At the r2SCAN+rVV10 level, K2NaP in P63/mmc shows a nearest-neighbour bond length d(Na–P) of 2.99 Å and a first-neighbor distance r(K–K) of 3.37 Å.

At the r2SCAN level, Hf2ZrPtAu2Al3 in Amm2 shows a Zr quadrupolar coupling magnitude of 26.2 MHz and a frequency of the uppermost Zr NQR line of 7.02 MHz.